Calculated properties

HfWO<sub>4</sub>(001) surface (space group P2<sub>1</sub>/c), thickness t = 10.2 Å by GGA-PBE => IP 3.74 eV
Al<sub>6</sub>AsP<sub>2</sub>Sb<sub>3</sub> (space group Pmm2) by PET-OMat-S (machine-learned potential) => K<sub>0</sub> 60 GPa
CoNbO<sub>4</sub>(100) surface (space group C2/m), thickness t = 11.5 Å by GGA-PBE => IP 6.82 eV
orthorhombic ZnSiN2 (space group Pna21) by PET-MAD-S 1.6 (machine-learned potential) => formation energy per atom -1.00 eV/atom